{"formula": "Ba2PdHO2", "sg": "Immm", "xc": "r2SCAN+rVV10", "mean atomic volume [Å3/atom]": 16.9}